Computed values

| Formula | Space group | Case | observed | Theory | Remark | Result |
|---|---|---|---|---|---|---|
| half-Heusler GdPtSb | - | - | - | r2SCAN | - | elastic constant (C11) 173 GPa; elastic constant (C12) 70.3 GPa; elastic constant (C44) 46.9 GPa |
| Ca3Nd2PuN6 | C2/m | - | - | r2SCAN | 4f levels left out | energy above hull 27 meV/atom; density 6.54 g/cm³; net moment without 4f moments 2 μB per formula unit |
| Zr5ZnGe3 | P6_3/mcm | - | - | r2SCAN | - | unscreened plasma energy of free electrons 3.10 eV; least unscreened plasma energy over polarisations 2.17 eV; lowest plasmon 17.26 eV; sunlight absorbed by an opaque piece 48 %; daylight through a 10 nm film 25 %; width of hyperbolic range 0.00 eV |
| Rb2HgO2 | I4/mmm | - | - | r2SCAN | - | hole mass (in the ab plane) 2.8 m_e; hole mass (along c) 7.5 m_e |
| Sc2Rh5AlB2 | P4/mbm | - | - | r2SCAN | - | interband ε2 (3 eV) 12; interband ε2 (5 eV) 12 |
| Rh2CuSn4 | R-3m | - | - | r2SCAN | - | unscreened plasma energy of free electrons 5.99 eV; least unscreened plasma energy over polarisations 4.52 eV; lowest plasmon 14.78 eV; plasmonic quality −ε1/ε2 at 633 nm 0.17; sunlight absorbed by an opaque piece 38 %; daylight through a 10 nm film 27 % |
| Mg3Zr12Zn | P4/mmm | - | - | r2SCAN | - | plasma frequency 2.36 eV; rms Fermi velocity 2.33 ×10⁵ m/s; resistivity times mean free path 23.0 ×10⁻¹⁶ Ω m²; lowest plasma frequency 2.36 eV; highest plasma frequency 2.37 eV; resistivity times mean free path along best axis 22.0 ×10⁻¹⁶ Ω m² |
| tetragonal antiperovskite dilithium hydroxide chloride | - | - | - | r²SCAN + spin-orbit coupling | - | valence spin splitting 0.00 meV; conduction spin splitting 0.00 meV |
| Ba3Ga2Sn4 | C2/m | - | - | r2SCAN | - | elastic constant (C11) 78.5 GPa; elastic constant (C12) 10.1 GPa; elastic constant (C13) 20.1 GPa; elastic constant (C22) 85.4 GPa; elastic constant (C23) 31.2 GPa; elastic constant (C33) 64.9 GPa |
| rock-salt scandium(III) nitride | Fm-3m | - | smallest direct gap 2.1 eV (rock-salt), band gap 0.9 eV | HSE06 | - | calculated least direct gap 2.01 eV; calculated band gap with spin-orbit coupling 0.91 eV |
| Na2Ca3NpO6 | C2/m | - | - | r2SCAN | - | volume 13.7 Å³ per atom |
| Cs3VBr6 | R-3c | - | - | r²SCAN+U+rVV10 | - | energy above hull 40 meV/atom; density 3.84 g/cm³ |
| Sc8Se3S4 | C2/m | - | - | r2SCAN | - | nearest neighbours (Sc–S) 2.50 Å; nearest neighbours (Sc–Se) 2.64 Å |
| LaNiIr | C2/m | 193Ir Mössbauer resonance | - | r2SCAN | - | mean isomer shift against Ir metal 1.31 mm/s |
| Ti4TaMn5 | P4/mmm | - | - | r2SCAN | - | magnetisation 0.32 T; spin polarisation at Fermi level -69 % |
| TlAg3ZrTe4 | P-43m | - | - | r²SCAN+rVV10 | - | calculated least direct gap with spin-orbit coupling 2.03 eV |